Simulation summary

| crystal | symmetry | system | theory | remark | result |
|---|---|---|---|---|---|
| Ba6MgPbO2 | Fm-3m | -1% biaxial strain in the (001) plane | DFT (LDA) | - | average volume per atom 30.8 Å^3/atom |
| TaMnSe<sub>5</sub> | P2<sub>1</sub>/m | - | r2SCAN+rVV10 | not the ground state | average volume per atom 21.9 Å^3/atom |
| CaRuC | P4/nmm | - | TPSS | doubtful: it includes the strain energy of another functional's geometry | E<sub>f</sub> 0.07 eV per atom |
| RuWMoO<sub>8</sub> | Cm | biaxial ε<sub>∥</sub> = +0.75%, (100) plane | DFT (LDA) | - | computed band gap E<sub>g</sub> 0.00 eV |